Calculated properties

At the r2SCAN+rVV10 level, C12H10O2 [#2] shows a m_e* at 17° from [111] of 1.9 m₀, a m_e* at 15° from a of 2.8 m₀ and a m_e* at 26° from [110] of 10 m₀. At the r2SCAN+rVV10 level, the 57Fe Mössbauer spectrum of FeZr6Br14 [Cmce] shows a Fe isomer shift relative to α-Fe of -0.99 mm/s, a quadrupole splitting ΔE_Q of Fe of -0.08 mm/s, a V_zz at the Fe nucleus of -0.44 ×10²¹ V/m² and a quadrupole asymmetry parameter for iron of 0.56. According to r2SCAN+rVV10, C17H14BrMnN2O4S [P-1] has a V_zz at the Mn nucleus of 3.53 ×10²¹ V/m², a quadrupole asymmetry parameter for manganese of 0.52, a magnitude of the Mn quadrupole coupling constant of 28.2 MHz, a highest ν_NQR(Mn) of 8.07 MHz, a V_zz at the S nucleus of -23.1 ×10²¹ V/m² and a quadrupole asymmetry parameter for sulfur of 0.79. According to DFT-r2SCAN, Fe4Ni15Al [#123] has a first-neighbor distance r(Fe–Ni) of 2.46 Å, a minimum Ni–Ni interatomic distance of 2.48 Å and a first-neighbor distance r(Ni–Al) of 2.49 Å. According to r2SCAN+U, Ca5CoO6 [#12] has a spin splitting between the valence band edges of 0.12 eV and an onset of opposite-spin states above the bottom of the conduction band of 1.12 eV. According to r2SCAN+rVV10, Pu2Cl5 [#15] has a magnetic moment per atom of 1.57 μB per atom. According to DFT-r2SCAN, La2NiRh [#11] has a La 5d projected DOS at the Fermi level (states/eV per La atom) of 0.66, a La 4f projected DOS at the Fermi level (states/eV per La atom) of 0.068, a Ni 3d projected DOS at the Fermi level (states/eV per Ni atom) of 0.24 and a Rh 4d projected DOS at the Fermi level (states/eV per Rh atom) of 0.18. According to DFT-r2SCAN, La2Co2Zn [C2/c] has an average Bader volume of La of 22.8 Å³, an average Bader volume of Co of 18.3 Å³ and an average Bader volume of Zn of 19.4 Å³.